Task: estimate the r2SCAN+rVV10 result for monoclinic As1 Bi1 Sb2 in Cm.
Answer: formation energy per atom 0.0 eV/atom

Task: estimate the r²SCAN result for trigonal Cd2 Mg4 S5 Se1 in P3m1.
Answer: formation energy per atom -1.4 eV/atom

Task: estimate the r²SCAN result for hexagonal Al5 Be1 Pd1 Rh1 in P-6m2.
Answer: formation energy per atom -0.5 eV/atom

Task: estimate the r²SCAN result for rhombohedral As1 Li2 Rh3 in R-3m.
Answer: formation energy per atom -0.3 eV/atom